Task: estimate the DFT-PBEsol result for the (010) surface of Ti4CuSi4 [C2/m] (3.6 Å film).
Answer: work function 4.10 eV

Q: What does DFT-HSE06 give for the Nb$_2$IrPd(1 1 0) surface [P4/mmm, no. 123] (film thickness 4.0 Å)?
A: The work function is 4.23 eV.

Task: estimate the DFT-PBEsol result for the NbMo$_2$Pt(1 1 0) surface [Ama2, no. 40] (film thickness 4.1 Å).
Answer: work function 4.42 eV

Q: What does DFT-HSE06 give for the NbCo$_4$Al$_5$(1 1 0) surface [P4/mmm, no. 123] (film thickness 4.0 Å)?
A: The work function is 4.44 eV.

Q: What does WC give for the Mg$_2$Sc$_3$Cu(1 1 0) surface [P4/mmm, no. 123] (film thickness 9.2 Å)?
A: The work function is 3.45 eV.

Task: estimate the DFT-r2SCAN result for the Hf$_2$Nb$_3$C$_2$N$_3$(1 0 0) surface [C2/m, no. 12] (film thickness 4.6 Å).
Answer: work function 4.69 eV

Q: What does DFT (LDA) give for the MgPd$_3$Cu$_2$(10$\bar{1}$0) surface [P$\bar{3}$m1, no. 164] (film thickness 11.1 Å) (remark: doubtful: the k-mesh, or the interpolation on it, may be too coarse)?
A: The work function is 4.75 eV.

Q: What does DFT-HSE06 give for the In$_3$Se(10$\bar{1}$0) surface [R$\bar{3}$m, no. 166] (film thickness 3.4 Å) (remark: doubtful)?
A: The work function is 4.34 eV.

Task: estimate the DFT-r2SCAN result for the (110) surface of WMo2Co2 [I4mm] (10.9 Å film).
Answer: work function 4.99 eV

Task: estimate the DFT-r2SCAN result for the (10-11) surface of Pd2CuSn4 [R-3m] (11.0 Å film).
Answer: work function 4.45 eV

Q: What does DFT-r2SCAN give for the (100) surface of MnNi4Ge [C2/m] (7.5 Å film)?
A: The work function is 4.29 eV.

Task: estimate the MS-B86bl result for the (100) surface of CaPdNiP2 [I-4m2] (6.0 Å film).
Answer: work function 3.72 eV